{"formula": "monoclinic HfO2", "case": "sulfur substitutional on oxygen complexed with a hafnium vacancy", "xc": "HSE06", "remark": "the host may rearrange around S_O–v_Hf(+4); S_O–v_Hf can rearrange into a lower defect; the host may rearrange around v_Hf(0)", "E_bind for (S(O)–V(Hf))^{••••} formed from S(O)^{••••} + V(Hf)^{×} (positive = bound) [eV]": 8.79}